DFT results

HISS predicts that Ni substituting for Pt in MgPt2Zn2Ga2 (R-3m) (1 in 8) has a N(E) within ~0.4 eV of EF of 0.202 states/eV per atom. DFT (PBEsol) predicts that a neutral lead monovacancy (site 2 of 4) in Pb4Cd3S5Te2 (P1, No. 1) (28-atom cell, from the pure elements) has a formation energy of 1.69 eV. MS1 predicts that neutral interstitial yttrium in Mg-Y-Cu compound MgY2Cu2 (P4/mbm, No. 127) (30-atom cell, from the pure elements) (remark: doubtful: it includes the strain energy of another functional's geometry) has a formation energy of 2.13 eV. DFT (PBEsol) gives barium strontium magnesium oxide (Ba2SrMgO) (P4/mmm, No. 123) a N(E) within ~0.4 eV of EF of 0.794 states/eV per atom. DFT (PBEsol) predicts that neutral interstitial oxygen in NaNpCO5 (Pmn21, No. 31) (32-atom cell, from the pure elements) has a formation energy of -0.83 eV. r2SCAN meta-GGA gives the (010) surface of CsRbTlBi (Imm2) (15.7 Å film) a surface energy per unit area of 0.23 J m⁻². PET-OMat-S (machine-learned potential) gives sulfur substituting for tellurium (site 1 of 2) in scandium bismuth telluride (Sc5BiTe4) (C2/m, No. 12) (1 in 12) a substitution energy E_sub of -1.79 eV. DFT (PBEsol) gives a (11-20) slab of Ca-Ag-Zn-Ga compound Ca4Ag2ZnGa (R-3m, No. 166) (7.7 Å film) an E_vac − EF of 3.17 eV.